| Compound | Space group | Case | Functional | Remark | Result |
|---|---|---|---|---|---|
| gas-phase reaction MoO2Br2 → MoO2Br + Br | - | - | a collision-limit estimate on ωB97M(2)//PBE0-D3(BJ) with Lindemann falloff | not checked against measurements | log₁₀ k<sub>ub</sub> (s⁻¹), upper bound at T = 300 °C and p(N<sub>2</sub>) = 100 Pa -16.5 |
| amorphous InGaZnO4 of low density (5.24 g/cm³) | - | O vacancy holding one H (charge 0; as H on metal; the missing O was bonded to 2 In and 2 Zn; nearest metals In at 2.1 Å, Zn at 2.4 Å, In at 2.4 Å, Zn at 2.6 Å and Ga at 4.1 Å) | r2SCAN | not checked against measurements; a learned potential made the glass; this form is never the stable one in HSE06 | rms EPR linewidth ΔB<sub>rms</sub> (whole pattern, In, Ga and H hyperfine structure) 553.7 mT; overall ESR hyperfine broadening from In, Ga and H nuclei (standard deviation σ, single dominant nucleus excluded) 90.1 mT; participation ratio (PR) of the spin density as a fraction of a roughly 170-atom cell 0.040 |
| gaseous GaF2(NHMe2) | - | name: (dimethylamine)difluorogallium | ωB97M-V//ωB97X-D3(BJ) | not checked against measurements | adiabatic electron affinity for forming the anion as weakly bound fragments 2.15 eV |
| reaction Cu(hfac)* → Cu* + hfac* on Al-terminated θ-CuAl2(001) | - | hfac: hexafluoroacetylacetonate | harmonic transition-state theory on RPBE//rev-vdW-DF2 | the surface itself rearranges; an earlier saddle may be higher | log10 of the forward rate coefficient in s⁻¹ at 200 °C 8.4; log10 of the forward rate coefficient in s⁻¹ at 300 °C 9.0; log10 of the forward rate coefficient in s⁻¹ at 400 °C 9.4; log10 of the reverse rate coefficient in s⁻¹ per surface site at 300 °C, for unit coverages of the reacting species 7.9 |
| dissociation of adsorbed Al(N(CH<sub>3</sub>)<sub>2</sub>)(Me-amd) into Al(N(CH<sub>3</sub>)<sub>2</sub>)* and Me-amd* on Al/Ir-terminated IrAl(110) | - | Me-amd: N,N'-dimethylacetamidinate | optB88-vdW//rev-vdW-DF2 | the same calculation in rev-vdW-DF2 missed its lab check; DFT didn't follow the whole path | activation energy (E<sub>a</sub>) relative to the adsorbed reactant state 0.98 eV |
| ligand substitution [Cu(H<sub>2</sub>O)<sub>6</sub>]²⁺ + C<sub>6</sub>H<sub>5</sub>O⁻ ⇄ [Cu(C<sub>6</sub>H<sub>5</sub>O)(H<sub>2</sub>O)<sub>5</sub>]⁺ + H<sub>2</sub>O in aqueous medium | - | ligand, in any protonation state: phenolate | ωB97M-V/C-PCM//B3LYP-D4 with no outer waters | the same calculation in ωB97M-V/SMD missed its lab check | log10 of the complex formation constant at 25 °C 16.0 |
| o-hafnium dioxide | Pca2<sub>1</sub> | Er replacing Hf, dopant-favourable growth limit, (Δμ_Er, Δμ_Hf) = (-8.14, -9.15) eV with respect to the elements | r²SCAN with HSE06 band edges + a polaron self-interaction correction | the guest's 4f shell is frozen; not checked against measurements | ΔE<sub>f</sub>(q = 0) with the Fermi energy at the VBM 1.82 eV |
| O<sub>2</sub> as a molecular interstitial in an amorphous oxide with cation composition In:Ga = 3:1 | - | void-adjacent site where it sits as triplet O<sub>2</sub> in charge state 0, neither O bonded to a metal | HSE06 | a learned potential made the glass; not checked against measurements, and a related check on crystals missed; one site in one model | defect correlation energy U_eff 0.52 eV |